DFT results

r²SCAN gives an O atom (bonded to 2 In, 1 Ga and 1 Zn; 3.30 Å from the defect) at an O vacancy holding one H (charge -1; as H on metal; the missing O was bonded to 1 Ga and 3 Zn; nearest metals Zn at 1.8 Å, Zn at 1.9 Å, Zn at 2.0 Å, Ga at 3.0 Å and In at 3.3 Å) in a-InGaZnO4 (remark: such values missed their lab check; a learned potential made the glass; it may ionize in a larger cell; metals trap two of the electrons, and in HSE06 such forms are almost never as stable as charge +1) an electric quadrupole coupling constant C_Q of the O-17 nucleus of 1.56 MHz and an asymmetry parameter η of the electric field gradient tensor of 0.71.